{"formula": "Pd5HgP", "sg": "P4/mmm, no. 123", "xc": "r2SCAN meta-GGA", "interband ε2 (0.5 eV)": 31, "interband ε2 (0.75 eV)": 38, "interband ε2 (1 eV)": 33, "interband ε2 (1.25 eV)": 29, "interband ε2 (1.5 eV)": 28, "interband ε2 (2 eV)": 21}
{"formula": "La2Rh5As2", "sg": "P4/mmm", "xc": "r2SCAN meta-GGA", "interband ε2 (0.5 eV)": 43, "interband ε2 (0.75 eV)": 60, "interband ε2 (1 eV)": 51, "interband ε2 (1.25 eV)": 44, "interband ε2 (1.5 eV)": 29, "interband ε2 (2 eV)": 17}
{"formula": "Ca7Mg2N6", "sg": "C2/m, no. 12", "xc": "r2SCAN+SOC", "valence spin splitting [meV]": 0.00, "valence spin splitting coefficient α [eV Å]": 0.00, "conduction spin splitting [meV]": 0.00, "conduction spin splitting coefficient α [eV Å]": 0.00}
{"formula": "Pt2Ga2Al", "sg": "P-3m1, no. 164", "xc": "r2SCAN meta-GGA", "electrons per atom (filled shells, Al 3p)": 2.0, "band centre from the Fermi level (filled shells, Al 3p) [eV]": -4.75}
{"formula": "Pb2LaUS6", "sg": "R3, no. 146", "xc": "r2SCAN+rVV10", "net moment [μB/atom]": 0.00}
{"formula": "Ta2NiPt9", "sg": "P4/mmm", "xc": "r2SCAN meta-GGA", "energy of formation [eV/atom]": -0.56}
{"formula": "KCuHfTeSe2", "sg": "P21/m, no. 11", "xc": "r2SCAN+rVV10", "nearest neighbours (Cu–Se) [Å]": 2.45, "nearest neighbours (Cu–Te) [Å]": 2.61, "nearest neighbours (Hf–Se) [Å]": 2.67, "nearest neighbours (K–Se) [Å]": 3.23}
{"formula": "SrAgGe2", "sg": "P21/m, no. 11", "xc": "r2SCAN meta-GGA", "resistivity times mean free path along worst axis [×10⁻¹⁶ Ω m²]": 78.3}